First-principles data

Within G0W0@ωB97X-D3(BJ)//ωB97X-D3(BJ), gaseous AsMe2(NEt2) (name: (diethylamino)dimethylarsine) (remark: not checked against measurements) is found to have a binding energy of occupied level 15 (counted from the highest, with levels of like energy grouped) of 20.8 eV, a binding energy of occupied level 16 (counted from the highest, with levels of like energy grouped) of 22.1 eV, a binding energy of occupied level 17 (counted from the highest, with levels of like energy grouped) of 22.7 eV, a binding energy of occupied level 18 (counted from the highest, with levels of like energy grouped) of 23.4 eV, a binding energy of occupied level 19 (counted from the highest, with levels of like energy grouped) of 24.2 eV and a binding energy of occupied level 20 (counted from the highest, with levels of like energy grouped) of 27.5 eV.